When the gas-phase ion-pair formation e⁻ + RhCp(CO)(NMe3) → Rh(CO)(NMe3)⁺ + Cp⁻ + e⁻ is calculated with ωB97M-V//ωB97X-D3(BJ) (remark: not checked against measurements; a ground state's spin is unsure), the thermochemical threshold at 0 K is 7.68 eV.